Simulation summary

| Formula | Space group | Method | Result |
|---|---|---|---|
| Ti2Mo2Rh | I4/mmm | r2SCAN meta-GGA | real relative permittivity (n² − k²) at 633 nm 3.3; dielectric loss factor ε″ at 633 nm wavelength 35 |
| VMn3Co4 | I4/mmm | r2SCAN meta-GGA | shortest Mn–Co distance 2.47 angstrom; shortest V–Co distance 2.47 angstrom |
| CsFe(SO4)2 | P-3 | r2SCAN+U | n-type DOS effective mass 12 mₑ; conduction band effective density of states Nc at 300 K 1e+21 per cm³; E(next same-spin CB) − E(lowest CB) 0.01 eV; hole effective mass 9.3 mₑ; density of states effective mass of holes 8.1 mₑ; effective valence band density of states (300 K) 5.8e+20 per cm³ |
| C20H22N2NiO10S2 | P-1 | r2SCAN+rVV10 | magnetic moment at the N site 0.04 μB; magnetic moment at the Ni site 1.66 μB |